First-principles data

When a platinum-for-magnesium substitution in ordered Mg0.75Cd0.25Te (P-43m) (an ordered alloy) is calculated with DD-RSH-CAM (remark: spin-orbit coupling matters here, and is left out; less sure for a partly filled d or f shell), the (0/+) charge transition level above the VBM is 0.68 eV, the (0/+) charge transition level below the CBM is 2.67 eV, the (-/0) charge transition level above the VBM is 1.80 eV, the (-/0) charge transition level below the CBM is 1.55 eV, the (2-/-) charge transition level above the VBM is 2.94 eV and the (2-/-) charge transition level below the CBM is 0.41 eV. When a tantalum-for-hafnium substitution next to an yttrium-for-hafnium substitution in polar orthorhombic hafnium(IV) oxide (Pca21) (in its lowest form at each charge) is calculated with DD-r2SCAN (remark: not checked against measurements), the (-/0) charge transition level above the VBM is 5.20 eV, the rate of change with pressure of ET − EV for the (0/-1) level is 16 meV/GPa and the ∂(E_CBM − ε(0/-1))/∂P is -5 meV/GPa. We ran r2SCAN+rVV10 with HSE06 band edges + a hydrogenic model with r2SCAN's band mass on a copper interstitial defect in ordered Ga0.5Al0.5Sb (P-4m2) (an ordered alloy) (remark: a lower state may be missing; spin-orbit coupling matters here, and is left out; not converged with the cell's size; less sure for a partly filled d or f shell) and found that its (0/+) charge transition level above the VBM is 1.08 eV and its (0/+) charge transition level below the CBM is 0.01 eV. When a rhodium-for-indium substitution in ordered In0.25Al0.75As (P-43m) (an ordered alloy) is calculated with DD-RSH-CAM (remark: less sure for a partly filled d or f shell), the (0/+) charge transition level above the VBM is 0.57 eV, the (0/+) charge transition level below the CBM is 1.68 eV, the (-/0) charge transition level above the VBM is 0.81 eV and the (-/0) charge transition level below the CBM is 1.45 eV. We ran HISS on Rh on C's site in C (Fd-3m) (net spin 0 μB at charge +1 and 1 μB at charge 0) (remark: this method missed its lab check) and found that its (0/+) charge transition level above the VBM is 3.16 eV and its (0/+) charge transition level below the CBM is 2.86 eV. We ran r2SCAN meta-GGA on a hafnium-for-indium substitution next to the oxygen self-interstitial in indium gallium zinc oxide (InGaZnO4) (P2/m) (with its cations ordered, on the In site with 6 O neighbours at a mean 2.19 Å, net spin 0 μB at charge +1 and 1 μB at charge 0, in a metastable form at charge +1) (remark: one charge is never the lowest (negative U); this method missed its lab check) and found that its (0/+) charge transition level above the VBM is 1.25 eV and its (0/+) charge transition level below the CBM is 0.54 eV. When a calcium-for-lanthanum substitution next to a hydrogen interstitial defect in rhombohedral lanthanum aluminium oxide (R-3c) (in its lowest form at each charge) is calculated with HSEsol (remark: not checked against measurements), the (0/+) charge transition level above the VBM is 0.13 eV. We ran r2SCAN meta-GGA on a nitrogen-for-carbon substitution next to a carbon vacancy in 4H-carborundum (on the hexagonal site of C and the quasi-cubic site of C, net spin 1 μB at charge 0 and 0 μB at charge -1) (remark: this method missed its lab check) and found that its (-/0) charge transition level above the VBM is 1.73 eV and its (-/0) charge transition level below the CBM is 0.88 eV. When a bismuth-for-carbon substitution in tetraboron carbide (B4C) (Cm) (on the 2a site with 6 B neighbours at a mean 1.74 Å) is calculated with HSE06 hybrid DFT (remark: spin-orbit coupling matters here, and is left out; the host's gap may be too narrow; this method missed its lab check), the (-/+) charge transition level above the VBM is 2.85 eV and the (-/+) charge transition level below the CBM is 0.95 eV. We ran r2SCAN with HSE06 band edges on Pd on Zr's site in HfZrO4 (P21) (an ordered alloy) (remark: less sure for a partly filled d or f shell; the host's gap may be too narrow) and found that its (3-/2-) charge transition level above the VBM is 3.81 eV, its (3-/2-) charge transition level below the CBM is 1.90 eV, its (4-/3-) charge transition level above the VBM is 4.17 eV and its (4-/3-) charge transition level below the CBM is 1.53 eV. When a carbon-for-aluminum substitution in 2H-aluminium nitride (net spin 1 μB at charge -2 and 0 μB at charge -3, in a metastable form at charge -2) is calculated with DD-r2SCAN (remark: one charge is never the lowest (negative U)), the (3-/2-) charge transition level above the VBM is 5.21 eV and the (3-/2-) charge transition level below the CBM is 1.43 eV. When Be on Sc's site in cubic Sc2O3 (Ia-3) (on the 24d site with 6 O neighbours at a mean 2.12 Å) is calculated with HSE06 hybrid DFT (remark: the host's gap may be too narrow; not checked against measurements), the (+/3+) charge transition level above the VBM is 0.91 eV, the (+/3+) charge transition level below the CBM is 4.80 eV, the (-/+) charge transition level above the VBM is 1.45 eV and the (-/+) charge transition level below the CBM is 4.27 eV. We ran HSE06 hybrid DFT on Se_S in a puckered SnS single layer without substrate (remark: the defect holds the carrier little better than the perfect sheet does; one charge is never the lowest in HSE06 (negative U); such values missed their lab check) and found that its (0/+) charge transition level above the VBM is -0.09 eV, its (0/+) charge transition level below the CBM is 2.33 eV and its (+1/0) charge transition level relative to the vacuum level is -5.30 eV. When Mg on Si's site next to a vacancy of O in α-quartz SiO2 (P3221) (net spin 1 μB at charge +1 and 0 μB at charge 0) is calculated with r2SCAN meta-GGA (remark: this method missed its lab check), the (0/+) charge transition level above the VBM is 0.73 eV and the (0/+) charge transition level below the CBM is 5.88 eV. When a ruthenium-for-indium substitution in zinc-blende indium monophosphide (net spin 1 μB at charge 0 and 2 μB at charge -1) is calculated with HISS (remark: this method missed its lab check), the (-/0) charge transition level above the VBM is 1.31 eV and the (-/0) charge transition level below the CBM is 0.41 eV. We ran DD-r2SCAN on a gallium-for-tin substitution next to a gallium-for-tin substitution in rutile tin(IV) oxide (in its lowest form at each charge) (remark: the pair may not be bound; not checked against measurements) and found that its (2-/-) charge transition level above the VBM is 2.13 eV, its rate of change with pressure of ET − EV for the (-1/-2) level is -1 meV/GPa and its ∂(E_CBM − ε(-1/-2))/∂P is 55 meV/GPa. When h-BN (monolayer, free-standing), defect: Hf_B is calculated with HSE06 hybrid DFT (remark: depends on the cell's size; the electrons may not be bound; such values missed their lab check), the (-/0) charge transition level above the VBM is 5.70 eV and the (0/-1) charge transition level relative to the vacuum level is -0.87 eV. When a rhenium-for-aluminum substitution in Al7BN8 (Cm) (an ordered alloy, on the 4b site with 4 N neighbours at a mean 1.90 Å) is calculated with r2SCAN with HSE06 band edges (remark: spin-orbit coupling matters here, and is left out; less sure for a partly filled d or f shell; an unsure finite-size correction; the host's gap may be too narrow), the (3+/4+) charge transition level above the VBM is 0.67 eV, the (3+/4+) charge transition level below the CBM is 4.41 eV, the (2+/3+) charge transition level above the VBM is 1.51 eV and the (2+/3+) charge transition level below the CBM is 3.58 eV. We ran HSE06 hybrid DFT on a palladium-for-silicon substitution in hafnium(IV) silicate (HfSiO4) (I41/amd) (remark: less sure for a partly filled d or f shell; the host's gap may be too narrow) and found that its (3-/2-) charge transition level above the VBM is 5.16 eV, its (3-/2-) charge transition level below the CBM is 2.08 eV, its (4-/3-) charge transition level above the VBM is 5.91 eV and its (4-/3-) charge transition level below the CBM is 1.33 eV. When nitrogen on a lattice site next to tin on a lattice site in diamond-cubic germanium (Fd-3m) (net spin 1 μB at charge 0 and 0 μB at charge -1) is calculated with HISS (remark: this method missed its lab check), the (-/0) charge transition level above the VBM is 0.48 eV and the (-/0) charge transition level below the CBM is 0.58 eV. We ran DD-RSH-CAM on a vanadium-for-gallium substitution in α-gallium sesquioxide (R-3c) (remark: less sure for a partly filled d or f shell; the host's gap may be too wide; this method missed its lab check) and found that its (+/2+) charge transition level above the VBM is 1.97 eV, its (+/2+) charge transition level below the CBM is 3.92 eV, its (0/+) charge transition level above the VBM is 2.95 eV, its (0/+) charge transition level below the CBM is 2.95 eV, its (-/0) charge transition level above the VBM is 5.40 eV and its (-/0) charge transition level below the CBM is 0.50 eV. When a tin-for-silicon substitution in α-trisilicon tetranitride (P31c) (on the 6c site with 4 N neighbours at a mean 1.74 Å) is calculated with HSE06 hybrid DFT (remark: a charge may not be stable; the carriers may be the host's own; the host's gap may be too narrow), the (4-/2-) charge transition level above the VBM is 6.00 eV and the (4-/2-) charge transition level below the CBM is 0.13 eV. When gold on a lattice site next to the silicon self-interstitial in diamond cubic elemental silicon (Fd-3m) (net spin 1 μB at charge 0 and 0 μB at charge -1, in a metastable form at charge 0) is calculated with HSE06 hybrid DFT (remark: it has rearranged away from the named sites; one charge is never the lowest (negative U)), the (-/0) charge transition level above the VBM is 0.64 eV and the (-/0) charge transition level below the CBM is 0.50 eV. We ran r2SCAN meta-GGA on a chromium-for-zinc substitution in zinc-blende ZnSe (net spin 4 μB at charge 0 and 5 μB at charge -1) (remark: this method missed its lab check) and found that its (-/0) charge transition level above the VBM is 1.69 eV and its (-/0) charge transition level below the CBM is 0.18 eV. When ZnSe (F-43m) is measured, the defect level above the valence band is 2.1 eV (for Cr, acceptor (-/0), substitutional on cation site) and the defect level above the valence band is 2.26 eV (for Cr, acceptor (-/0), substitutional on cation site). When amorphous TeO2 with one added Mo atom (mean over cells' lowest sites) is calculated with HSE06 on r2SCAN geometries (remark: not checked against measurements; a learned potential made the glass; a charge between them is left out, as it didn't stay on the guest), the (0/3+) charge transition level above the VBM is 1.97 eV. When Cd_W defect in a free-standing 2H-WS2 monolayer is calculated with rev-vdW-DF2 (remark: such values missed their lab check), the (2-/-) charge transition level above the VBM is 2.08 eV, the (2-/-) charge transition level below the CBM is -0.22 eV and the (-1/-2) charge transition level relative to the vacuum level is -3.85 eV. When Ga substituting for Sn next to a S vacancy in free-standing monolayer 1T-SnS2 is calculated with dielectric-dependent range-separated hybrid r2SCAN (remark: the defect holds the carrier little better than the perfect sheet does; such values missed their lab check), the (+/2+) charge transition level above the VBM is 0.02 eV, the (+/2+) charge transition level below the CBM is 3.57 eV and the (+2/+1) charge transition level relative to the vacuum level is -8.01 eV. We ran HSE06 hybrid DFT on a boron-for-gallium substitution next to a beryllium interstitial defect in alpha-gallium mononitride (in its lowest form at each charge) (remark: not checked against measurements) and found that its (0/2+) charge transition level above the VBM is 2.88 eV, its rate of change with pressure of ET − EV for the (+2/0) level is 16 meV/GPa and its ∂(E_CBM − ε(+2/0))/∂P is 22 meV/GPa. When a tellurium-for-arsenic substitution next to a gallium vacancy in ZB gallium monoarsenide (net spin 2 μB at charge 0 and 1 μB at charge -1) is calculated with r2SCAN meta-GGA (remark: depends on the cell's size; this method missed its lab check), the (-/0) charge transition level above the VBM is 0.20 eV and the (-/0) charge transition level below the CBM is 0.76 eV. We ran DD-RSH-CAM on a potassium-for-aluminum substitution in ordered AlSb0.75As0.25 (P-43m) (an ordered alloy) (remark: not converged with the cell's size; spin-orbit coupling matters here, and is left out; a charge may not be stable) and found that its (0/+) charge transition level above the VBM is 0.29 eV and its (0/+) charge transition level below the CBM is 1.18 eV. We ran G₀W₀@r2SCAN + r2SCAN+rVV10 relaxation energies on a platinum-for-aluminum substitution in ordered In0.75Al0.25As (P-43m) (an ordered alloy) (remark: spin-orbit coupling matters here, and is left out; less sure for a partly filled d or f shell; a lower state may be missing; not converged with the cell's size; not checked against measurements) and found that its (0/+) charge transition level above the VBM is 0.42 eV and its (-/0) charge transition level above the VBM is 0.90 eV. When Ba on Mg's site in MgZnO2 (Pmc21) (an ordered alloy) is calculated with r2SCAN with HSE06 band edges + a polaron self-interaction correction (remark: the host's gap may be too narrow), the (0/+) charge transition level above the VBM is 0.57 eV and the (0/+) charge transition level below the CBM is 3.30 eV.